Computed values

The (0001) surface of TlLuSe2 (R-3m) (ending in half a plane of Tl over Se, from the bulk band edges) was studied in r²SCAN+rVV10, where its EA equals 2.35 eV.

the half-Heusler NiSbSc (100) surface (Ni-terminated, with ScSb beneath, from the bulk band edges) was studied in DFT-HSE06, where its EA equals 3.28 eV.

the half-Heusler PtSnTi (110) surface (PtSnTi-terminated, with PtSnTi beneath, from the bulk band edges) was studied in DFT-HSE06, where its EA equals 3.55 eV.

Within DFT-HSE06, the S3TaTl (001) surface (Pnma, no. 62) (S-terminated, with Tl beneath, from the bulk band edges) is found to have an EA of 4.69 eV.

the caesium hexafluorohafnate (10-10) surface (P-3m1, no. 164) (Cs-terminated, with F beneath, from the bulk band edges) was studied in DFT-HSE06, where its EA equals -0.75 eV.

The (111) face of sperrylite (platinum diarsenide) (terminated by 3 As, with As beneath, from the bulk band edges) was studied in DFT-r2SCAN, where its EA equals 4.84 eV.

the F7SrTa (10-1) surface (P2_1/m, no. 11) (F-terminated, with 2 F, F, Ta, Sr and 2 F beneath, from the bulk band edges) was studied in DFT-r2SCAN, where its EA equals 3.57 eV.

the CdCu2GeSe3Te (110) surface (Cm, no. 8) (terminated by a half-occupied layer of Cd, with Te beneath, from the bulk band edges) was studied in r²SCAN+rVV10, where its EA equals 4.46 eV.

The (111) surface of Sr2NiTeO6 (Fm-3m) (ending in half a plane of Ni over SrO3, from the bulk band edges) was studied in DFT-HSE06, where its EA equals 2.18 eV.

Within r²SCAN+rVV10, the stannous iodide (100) surface (C2/m, no. 12) (I-terminated, with Sn beneath, from the bulk band edges) is found to have an EA of 4.10 eV.

Within DFT-HSE06, the Cu2GeMgSe4 (110) surface (I-42m, no. 121) (Se-terminated, with 2 Cu beneath, from the bulk band edges) is found to have an EA of 5.05 eV.

Within DFT-r2SCAN, the AgGaMg2S4 (110) surface (I-42m, no. 121) (S-terminated, with 2 Mg beneath, from the bulk band edges) is found to have an EA of 3.60 eV.

the AlGaTe3 (010) surface (Cc, no. 9) (AlTe2-terminated, with Te beneath, from the bulk band edges) was studied in DFT-HSE06, where its EA equals 3.90 eV.

Within DFT-HSE06, the (10-10) face of potassium hexafluoroiridate(IV) (P-3m1, no. 164) (KF-terminated, with 2 F beneath, from the bulk band edges) is found to have an EA of 4.12 eV.

Within DFT-r2SCAN, the lanthanum pentaphosphide (010) surface (P2_1/m, no. 11) (P-terminated, with a half-occupied layer of P, a half-occupied layer of P, P and La2P2 beneath, from the bulk band edges) is found to have an EA of 4.30 eV.

Within DFT-HSE06, the rubidium calcium tribromide (010) surface (Pnma, no. 62) (Br-terminated, with Ca beneath, from the bulk band edges) is found to have an EA of 1.44 eV.